Task: estimate the r2SCAN result for Hf32N32O15 (P1, triclinic).
Answer: mean atomic volume 12.8 Å³/atom

Q: What does r2SCANh give for Li6Cu4Be5Sn4SiS20 (I-4)?
A: The mean atomic volume is 18.6 Å³/atom.

Task: estimate the r2SCAN result for Al2BaCu3 (Cmcm, orthorhombic).
Answer: mean atomic volume 18.6 Å³/atom

Task: estimate the r2SCAN result for HfN3Ta (R3c, rhombohedral).
Answer: mean atomic volume 12.0 Å³/atom

Q: What does r2SCAN give for N3OZr3 (I-43m, cubic)?
A: The mean atomic volume is 13.8 Å³/atom.

Task: estimate the r2SCAN result for HfO6Zr2 (P42/nmc, tetragonal).
Answer: mean atomic volume 11.2 Å³/atom

Q: What does r2SCAN give for As3B7Ge3N7 (P-3, trigonal)?
A: The mean atomic volume is 14.7 Å³/atom.

Q: What does r2SCAN give for Au3CaCd2 (P63/mmc, hexagonal)?
A: The mean atomic volume is 21.0 Å³/atom.

Task: estimate the r2SCAN result for GeHf2SiZn2 (Pmn21, orthorhombic).
Answer: mean atomic volume 16.3 Å³/atom

Q: What does r2SCAN give for Co7Zn2 (C2/m, monoclinic)?
A: The mean atomic volume is 11.3 Å³/atom.

Q: What does r2SCAN give for Al2HfPt5 (I4/mmm, tetragonal)?
A: The mean atomic volume is 15.2 Å³/atom.

Task: estimate the r2SCAN+rVV10 result for LaO4Y2 (R-3m, rhombohedral).
Answer: mean atomic volume 14.5 Å³/atom